DFT results

hybrid DFT (HSE06) gives PbZrF<sub>8</sub> (#89) a calculated E<sub>gap</sub> of 4.26 eV. hybrid DFT (HSE06) gives Na3P (Fm-3m) a calculated E<sub>gap</sub> of 1.42 eV. DFT-PBE gives cubic CuCr<sub>2</sub>O<sub>4</sub> a calculated E<sub>gap</sub> of 0.00 eV. DFT (r2SCAN) predicts that Na<sub>2</sub>CuSiO<sub>4</sub> (#84) has a calculated E<sub>gap</sub> of 1.66 eV. hybrid DFT (HSE06) predicts that Pb<sub>3</sub>WO<sub>6</sub> (#146) has a calculated E<sub>gap</sub> of 3.05 eV. r2SCAN+rVV10 gives CsRbCl<sub>2</sub> (#123) a calculated E<sub>gap</sub> of 6.01 eV. r2SCAN+rVV10 predicts that GaSbO<sub>4</sub> (#13) (treated as non-magnetic) has a calculated E<sub>gap</sub> of 2.26 eV. hybrid DFT (HSE06) gives BaInPbH (#156) a calculated E<sub>gap</sub> of 0.16 eV. DFT (r2SCAN) predicts that ScBe<sub>2</sub>CN (#156) has a calculated E<sub>gap</sub> of 0.80 eV. DFT (r2SCAN) gives NaCo3CrS5 (#8) a calculated E<sub>gap</sub> of 0.21 eV. r2SCAN+rVV10 predicts that CsSrI<sub>3</sub> (#194) has a calculated E<sub>gap</sub> of 3.89 eV. r2SCAN+rVV10 predicts that TlNbO<sub>4</sub> (#15) has a calculated E<sub>gap</sub> of 2.10 eV.